LAK gives RhNiP (F-43m) an atomic volume of 13.4 Å³ per atom.

SOGGA gives Cs2SeI4 (I4/mmm) an ε∞ (isotropic average) of 3.767 and a static refractive index n(0) averaged over directions of 1.941.

PET-OMat-S (machine-learned potential) gives LT-TiPtGe ([001] axis strained uniaxially by -1%) (remark: without LO-TO splitting) an ω_max(Γ) of 237 cm⁻¹.

r2SCAN+D3(BJ)-ATM gives PdPt5Ag2 (Immm) a density of states within about 0.4 eV of the Fermi energy of 0.862 states/eV per atom and a formation energy referenced to the Cmmm phases of Pd3Ag and Pt3Ag of 5.062 meV/atom.

HSE06 predicts that TiV2Si2 (P4/mbm) (remark: doubtful: it includes the strain energy of another functional's geometry) has a ΔEf of -0.73 eV atom⁻¹.

BLYP gives Co4PtNi (P6/mmm) a density of states within about 0.2 eV of the Fermi energy of 1.181 states/eV per atom, a spin polarization near the Fermi level of -78.03 % and a max. atomic spin moment ms of 1.741 μB.

optB88-vdW predicts that PtSe (R3m) (remark: doubtful) has a density of states within about 0.2 eV of the Fermi energy of 0.512 states/eV per atom.

WC gives ZrPtO4 (I41md) (remark: doubtful: it includes the strain energy of another functional's geometry) a ΔEf of -1.94 eV atom⁻¹.

PBEsol gives FrPtCl6 (R-3m) an atomic volume of 29.5 Å³ per atom.

PBEsol predicts that ordered Cu2Si0.5Ge0.5Se3 (Cm) has a transverse sound velocity vt of the polycrystalline aggregate of 2.259 km/s and a θD from elastic constants of 274.3 K.

HSE06 predicts that Mg3Ag2In (P4/mmm) (remark: doubtful: it relaxed to a cell whose proportions differ from the given one's by over 8%) has a ΔEf of -0.19 eV atom⁻¹.

HSE06+D3 predicts that AlSCl (P3m1) ([1-100] axis strained uniaxially by +0.5%) has a lowest Γ-point phonon frequency excluding acoustic modes (imaginary reported as negative) of 80.91 cm⁻¹.

PBEsol predicts that BaCd2O3 (Immm) has an effective mass of electrons of 0.20 m0.

HSE12s gives Ag2HgSnS2Se2 (Fmm2) a calculated minimum direct band gap of 0.750 eV.

HSE06+BSE predicts that ordered ScOBr0.5I0.5 (P4mm) has a lowest direct exciton binding energy of 0.519 eV, a lowest bright exciton energy of 3.285 eV and a refractive index at λ = 589 nm from the Bethe–Salpeter equation of 2.445.

r²SCAN predicts that RbSiH2 (C2) (+2% biaxial strain parallel to (100)) has an elastic strain energy of 1.158 meV/atom and an average in-plane stress (tensile positive) of 0.381 GPa.